First-principles data

Q: What does LDA give for neutral Li on the Ta site (Li(Ta)) in LiNbO3-type LiO3Ta (40-site supercell, all Δμ = 0 relative to the elemental phases) (remark: doubtful: it includes the strain energy of another functional's geometry)?
A: The E_form is 14.21 eV.

Task: estimate the LDA result for neutral Ti on the Mo site (Ti(Mo)) in trigonal MoS2Te2Ti in P3m1, no. 156 (24-site supercell, all Δμ = 0 relative to the elemental phases) (remark: doubtful: it includes the strain energy of another functional's geometry).
Answer: E_form -1.17 eV

Q: What does r2SCAN+rVV10 give for a neutral S-site vacancy (V(S)) (next to 2 Pt and 1 Sn) in monoclinic PtS4Sn in P2/m, no. 10 (biaxially strained by -2.25% in (001) (hexagonal {10-10}), supercell of 24 atoms, referenced to the elemental phases) (remark: doubtful: it includes the strain energy of another functional's geometry)?
A: The E_form is 2.07 eV.

Task: estimate the LDA result for a neutral Ga-on-P antisite (site 3 of 4) in Ga3Al2P4As in Cm (30-atom cell, from the pure elements) (remark: doubtful: it includes the strain energy of another functional's geometry).
Answer: E_form 3.26 eV

Task: estimate the PET-OMat-S (machine-learned potential) result for neutral S on the Cu site (S(Cu)) in tetragonal CuGaS2 in P4/mmm, no. 123 (32-site supercell, all Δμ = 0 relative to the elemental phases).
Answer: E_form 1.39 eV

Task: estimate the PBE+D3 result for a neutral Si interstitial in tetragonal SiS2 in I-42d (30-atom cell, Si-rich) (remark: doubtful: it includes the strain energy of another functional's geometry).
Answer: E_form 2.92 eV

Q: What does PET-OMat-S (machine-learned potential) give for a neutral H interstitial defect (H(i)) in hexagonal Ba3Sr in P6_3/mmc, no. 194 (24-site supercell, μ_Sr at the Sr-rich limit)?
A: The E_form is -0.57 eV.

Task: estimate the PET-OMat-S (machine-learned potential) result for a neutral Mo-site vacancy (V(Mo)) in hexagonal B2Mo in P6_3/mmc, no. 194 (48-site supercell, μ_B at the B-rich limit).
Answer: E_form 1.89 eV

Q: What does PBEsol give for a neutral Zn-site vacancy (V(Zn)) in cubic AlSc2Zn in Fm-3m, no. 225 (32-site supercell, all Δμ = 0 relative to the elemental phases) (remark: doubtful)?
A: The E_form is 1.72 eV.

Task: estimate the r2SCAN+D3(BJ)-ATM result for a neutral Bi-site vacancy (V(Bi)) (5-fold site) in orthorhombic Bi2O5S in Aem2, no. 39 (32-site supercell, all Δμ = 0 relative to the elemental phases) (remark: doubtful: it includes the strain energy of another functional's geometry).
Answer: E_form 6.56 eV

Task: estimate the PBE result for a neutral Zn-site vacancy (V(Zn)) (site 1 of 4) in triclinic MgO3Zn2 in P1, no. 1 (24-site supercell, all Δμ = 0 relative to the elemental phases).
Answer: E_form 5.47 eV

Q: What does r2SCAN+rVV10 give for a neutral O vacancy (site 5 of 6) in La3YO6 in P3m1 (40-atom cell, from the pure elements)?
A: The E_form is 6.95 eV.

Task: estimate the PBE result for a neutral Ta-site vacancy (V(Ta)) in α-CTa2 (27-site supercell, μ_C at the C-rich limit) (remark: doubtful: it includes the strain energy of another functional's geometry).
Answer: E_form 4.06 eV

Q: What does vdW-DF2 give for a neutral Hf-site vacancy (V(Hf)) in rock salt CHf (32-site supercell, μ_C at the C-rich limit) (remark: doubtful: it includes the strain energy of another functional's geometry)?
A: The E_form is 5.38 eV.

Q: What does PBEsol give for a neutral Li interstitial defect (Li(i)) in tetragonal GeHfO8SnZr in I-4, no. 82 (24-site supercell, all Δμ = 0 relative to the elemental phases)?
A: The E_form is 0.63 eV.

Q: What does PBEsol give for a neutral P-site vacancy (V(P)) in hexagonal NbP in P-6m2, no. 187 (36-site supercell, μ_P at the P-rich limit)?
A: The E_form is 4.23 eV.

Q: What does PBEsol give for a neutral In-site vacancy (V(In)) (site 1 of 2) in bixbyite In2O3 (40-site supercell, μ_In at the In-rich limit)?
A: The E_form is 9.17 eV.

Q: What does MACE-MPA-0+D3(BJ) (machine-learned potential) give for a neutral Mo-site vacancy (V(Mo)) in trigonal MoSe4W in P-3m1, no. 164 (36-site supercell, all Δμ = 0 relative to the elemental phases)?
A: The E_form is 3.79 eV.

Q: What does r2SCAN+D3(BJ)-ATM give for neutral Si on the Mg site (Si(Mg)) in LiNbO3-type MgO3Si (40-site supercell, all Δμ = 0 relative to the elemental phases)?
A: The E_form is 6.66 eV.

Q: What does PET-OMat-S+D3(BJ) (machine-learned potential) give for neutral S on the Sb site (S(Sb)) (6-fold site) in rhombohedral SSb2SeTe in R3m, no. 160 (35-site supercell, all Δμ = 0 relative to the elemental phases)?
A: The E_form is 1.66 eV.

Q: What does PBEsol+D3(BJ) give for a neutral native O interstitial (O(i)) in alpha-Bi2O5Se (32-site supercell, all Δμ = 0 relative to the elemental phases) (remark: doubtful: it includes the strain energy of another functional's geometry)?
A: The E_form is 0.21 eV.

Task: estimate the PBEsol result for a neutral Rb-site vacancy (V(Rb)) (next to 4 F and 2 H) in tetragonal F2H2KRb3 in I4/mmm, no. 139 (32-site supercell, all Δμ = 0 relative to the elemental phases).
Answer: E_form 3.20 eV

Task: estimate the r2SCAN result for a neutral C interstitial defect (C(i)) in tetragonal AgO in P4_2/mmc, no. 131 (32-site supercell, μ_O at the O-rich limit) (remark: doubtful: it includes the strain energy of another functional's geometry).
Answer: E_form -0.42 eV

Task: estimate the MACE-MPA-0 (machine-learned potential) result for a neutral P-site vacancy (V(P)) (site 2 of 6) in monoclinic NbP2Ta in Cm, no. 8 (36-site supercell, all Δμ = 0 relative to the elemental phases).
Answer: E_form 3.26 eV

Q: What does r2SCAN give for neutral S on the Ge site (S(Ge)) (next to 2 S and 4 Se) in a sheet of Ge2SSe2Te (36-site supercell, all Δμ = 0 relative to the elemental phases)?
A: The E_form is 1.88 eV.

Q: What does SevenNet-l3i5 (machine-learned potential) give for a neutral H vacancy in ThCu2H2 in P6/mmm (30-atom cell, from the pure elements)?
A: The E_form is 0.43 eV.

Task: estimate the PET-OMat-S (machine-learned potential) result for a neutral Si-site vacancy (V(Si)) (site 3 of 3) in monoclinic Ge3N8Si3 in Pm, no. 6 (28-site supercell, all Δμ = 0 relative to the elemental phases).
Answer: E_form 11.14 eV

Q: What does r2SCAN give for a neutral Sn vacancy in Sn2SeTe in R-3m (28-atom cell, from the pure elements) (remark: doubtful: it includes the strain energy of another functional's geometry)?
A: The E_form is 0.43 eV.

Q: What does PET-OMat-S (machine-learned potential) give for a neutral P-site vacancy (V(P)) in InP (32-site supercell, μ_P at the P-rich limit)?
A: The E_form is 2.17 eV.

Task: estimate the r2SCAN result for a neutral C interstitial defect (C(i)) in tetragonal LaPt2Si2 in I4/mmm, no. 139 (25-site supercell, all Δμ = 0 relative to the elemental phases) (remark: doubtful: it includes the strain energy of another functional's geometry).
Answer: E_form 0.30 eV

Q: What does PBE give for a neutral Ag-site vacancy (V(Ag)) in rock salt AgCl in Fm-3m, no. 225 (32-site supercell, μ_Ag at the Ag-rich limit) (remark: doubtful: it includes the strain energy of another functional's geometry)?
A: The E_form is 0.25 eV.

Task: estimate the PBE result for a neutral Fe vacancy in B2 CoFe in Pm-3m (32-atom cell, Fe-rich).
Answer: E_form 1.73 eV